DFT results

r²SCAN predicts that Ba6MoWO12 (R-3) (+1% biaxial strain in the (10-10) plane) has a theoretical bandgap energy of 2.89 eV.
GGA-PBEsol gives HgPb3Se2Te2 (Cmmm, No. 65) (+2.4% biaxial strain in the (010) plane) a mean in-plane stress σ_∥ (positive = tensile) of 2.645 GPa.
rVV10 gives ErSeI (Pmmn, No. 59) (+0.5% biaxial strain in the (001) plane) (remark: not the ground state) a net magnetic moment μ of 0.97 μ_B/atom.
HSE03 predicts that CFN (Imm2, No. 44) has a theoretical E_g^dir of 7.536 eV and a directional harmonic mean hole mass ⟨1/m_h*⟩⁻¹ of 4.513 m₀.
SevenNet-l3i5 (machine-learned potential) predicts that Mg3TeSe2 (Immm, No. 71) has a Voigt–Reuss–Hill shear modulus of 29.85 GPa, an E_Hill of 75.61 GPa, a VRH Poisson's ratio of 0.267, a longitudinal wave velocity of the polycrystalline aggregate of 4.640 km s⁻¹, a v_t (polycrystal) of 2.617 km s⁻¹ and an elastic-constant Debye temperature T_D of 305.8 K.
optB88-vdW gives RhPtCuAl3 (Pmm2, No. 25) (on the lattice of NiPtCuAl3) a DOS within ~0.2 eV of E_F of 0.498 states/eV per atom.
r2SCAN+rVV10 predicts that VSnS2Se2 (C2/m) has a length of lattice vector a of 13.28 Å, a b of 3.547 Å, a lattice constant c of 6.379 Å, a crystallographic density D_x of 4.905 g/cm^3, a mean distance to the closest neighbouring atom of 2.478 Å and a conventional unit cell angle β of 118.1 deg.
HSE06+D3 gives C6H4Se4 (P21/c, No. 14) an average distance from the Se site to its 2 nearest neighbors of 1.886 Å.
GGA-PBEsol predicts that Ag2InSeS2 (Cc, No. 9) (+3% biaxial strain in the (001) plane, other dimensions held) has a theoretical bandgap energy of 0.00 eV.
r²SCAN gives MgRuIn (Amm2, No. 38) (-2.4% biaxial strain in the (001) plane) a theoretical bandgap energy of 0.00 eV.
GGA-PBEsol predicts that RaSnF6 (R-3, No. 148) has a formation energy per atom of -3.08 eV atom⁻¹.
GGA-PBEsol predicts that TiMnPd6 (P4/mmm, No. 123) (at 10 GPa) has a length of lattice vector a of 3.801 Å, a lattice constant c of 7.613 Å, a crystallographic density D_x of 11.20 g/cm^3, a mean distance to the closest neighbouring atom of 2.682 Å and an average distance from the Ti site to its 12 nearest neighbors of 2.683 Å.
PBEsol+DMFT gives FeCoAs (P-62m, No. 189) a largest screened d-shell local moment in the paramagnetic phase of 1.606 μB, a largest instantaneous d-shell moment m_inst of 2.211 μB and a quasiparticle mass enhancement factor m*/m_b of 2.949.
GGA-PBEsol predicts that PuAl2 (Fd-3m, No. 227) (remark: not the ground state) has a crystallographic density D_x of 8.602 g/cm^3, a mean distance to the closest neighbouring atom of 2.887 Å, a length of lattice vector a of 7.721 Å and an average distance from the Al site to its 6 nearest neighbors of 2.730 Å. When PuAl2 (Fd-3m) is measured, the density is 8.06 g/cm³ (Cu2Mg type, X-ray) and a = 7.836 Å (MgCu2 type, Al-rich).
GGA-PBEsol gives Sr4NbSb3O14 (Cm, No. 8) a shortest O–neighbor distance in the first coordination shell of 1.890 Å and a longest O–X distance (X = first-shell neighbor) of 2.114 Å.
MACE-MPA-0 (machine-learned potential) gives Nb3SnGe5 (C2) a lowest ω_opt(Γ) (< 0 if imaginary) of 104.3 cm^-1.
GGA-PBEsol gives FeZr2Ga2 (P4/mbm, No. 127) a formation energy per atom of -0.45 eV atom⁻¹.
GGA-PBEsol predicts that ordered NaInS1.5Te0.5 (C2, No. 5) (remark: without LO-TO splitting) has a highest Γ-point phonon frequency of 321 cm^-1.
HSE06 gives RhCo7 (P-6m2) (+2.4% biaxial strain in the (11-20) plane) a DOS within ~0.2 eV of E_F of 0.318 states/eV per atom, a spin polarization near E_F of -38.93 % and a largest single-site spin moment (m_max) of 2.144 μB.
GGA-PBEsol predicts that RbLiGeF6 (P312, No. 149) has a crystallographic density D_x of 3.330 g/cm^3, a mean distance to the closest neighbouring atom of 1.950 Å, a length of lattice vector a of 5.174 Å, a lattice constant c of 6.000 Å and an average distance from the Ge site to its 6 nearest neighbors of 1.820 Å.
GGA-PBEsol gives TiAuAg (I4mm) (remark: doubtful: the cell is unstable against strain in DFT) an elastic modulus C11 of 160.5 GPa, an elastic modulus C12 of 178.5 GPa, an elastic modulus C13 of 113.2 GPa, an elastic modulus C33 of 254.9 GPa and an elastic modulus C44 of 78.73 GPa.
r²SCAN gives LaZnGa (Ima2, No. 46) a crystallographic density D_x of 6.731 g/cm^3, a mean distance to the closest neighbouring atom of 2.793 Å, a length of lattice vector a of 4.635 Å, a b of 7.591 Å, a lattice constant c of 7.685 Å and a d_min(Ga–any atom) of 2.623 Å.
EAM (force field) gives Ti2Ag3 (Cmcm, No. 63) (remark: without LO-TO splitting) a highest Γ-point phonon frequency of 242 cm^-1.
PET-OMat-S (machine-learned potential) gives K2NiH4 (I4/mmm) a formation energy per atom of -0.19 eV atom⁻¹.
WC gives YAgCuIn (F-43m, No. 216) (remark: without LO-TO splitting) a highest Γ-point phonon frequency of 180 cm^-1.
r2SCAN+D3(BJ) gives C3H20N4O10 (Fmm2, No. 42) a lowest ω_opt(Γ) (< 0 if imaginary) of 66.65 cm^-1.
vdW-DF3-opt2 gives C6F8O4 (P-1) (at 3 GPa) a volume of 10.2 Å^3/atom.
GGA-PBEsol predicts that Pd12NiSn3 (P4/mmm, No. 123) has a length of lattice vector a of 3.960 Å, a lattice constant c of 15.48 Å, a crystallographic density D_x of 11.57 g/cm^3 and a mean distance to the closest neighbouring atom of 2.749 Å.
GGA-PBEsol gives MgIrF6 (R-3, No. 148) an elastic modulus C13 of 23.50 GPa, an elastic modulus C33 of 74.60 GPa, an elastic modulus C44 of 39.83 GPa, a largest single-site spin moment (m_max) of 0.548 μB, a VRH Poisson's ratio of 0.116 and a longitudinal wave velocity of the polycrystalline aggregate of 3.277 km s⁻¹.
r²SCAN predicts that ordered Ta0.25Nb0.75O2F (Pmm2, No. 25) (remark: doubtful) has a directional harmonic mean hole mass ⟨1/m_h*⟩⁻¹ of 1.417 m₀.
r2SCAN+D4 gives C3H5NSe2 (P-1, No. 2) (remark: doubtful) a conduction-band effective mass of 2.92 m₀.
GGA-PBEsol predicts that AgPd4NiSn2 (Amm2, No. 38) has a theoretical bandgap energy of 0.00 eV.